DFT results

formula  space group  system  functional  remark  result
TiSSe  -  2D form, same cell size and shape as HfSSe  rSCAN  doubtful  ionization energy 6.08 eV
CdPbSe2  P4mm  at 1 GPa  rev-vdW-DF2  -  volume 26.6 Å³ per atom
In$_{5}$AlPSb$_{5}$  Cm  -1% [100] uniaxial strain  DFT (LDA)  -  lattice constant a 19.18 Å; lattice constant b 4.477 Å; lattice constant c 8.948 Å; density 5.513 g/cm³; mean distance to the nearest neighbour 2.664 Å; shortest distance from P to its first shell of neighbours 2.548 Å
Li$_{3}$PS$_{4}$  I-42m  under an applied pressure of 2.5 GPa  DFT (r2SCAN)  doubtful  electron effective mass 0.58 electron masses
Ga$_{2}$AlSb$_{3}$  I-4m2  -  DFT (PBE)  -  lattice constant a 4.414 Å; lattice constant c 18.54 Å; density 4.890 g/cm³; mean distance to the nearest neighbour 2.693 Å; shortest distance from Sb to its first shell of neighbours 2.691 Å; longest distance from Sb to its first shell of neighbours 2.695 Å
Ga4Te2SeS  Cm  -  PET-OMAD-S+D3(BJ) (machine-learned potential)  -  formation energy -0.42 eV per atom
Ge2SSe  Pmn21  -  DFT (r2SCAN)  doubtful: it includes the strain energy of another functional's geometry  formation energy -0.23 eV per atom
PbP  -  2D form  rev-vdW-DF2  -  ionization energy 5.47 eV
VOTe  Cmmm  same cell size and shape as TaOTe  DFT (PBEsol)  -  magnetic moment 0.46 μB per atom
CaSrHf$_{2}$O$_{6}$  P4/mmm  -  DFT (PBEsol)  doubtful  hole mass (harmonic mean over directions) 1.232 m_e
Ag$_{2}$V$_{3}$S$_{6}$Te  P-62m  -1.2% [1-100] uniaxial strain  MS2  -  density of states within about 0.4 eV of the Fermi level 0.440 states/eV per atom
In7N2P3As2  Imm2  -  DFT (PBEsol)  -  density 5.576 g/cm³; mean distance to the nearest neighbour 2.420 Å; lattice constant a 4.029 Å; lattice constant b 4.032 Å; lattice constant c 39.40 Å; mean distance from the In site to its first shell of neighbours 2.434 Å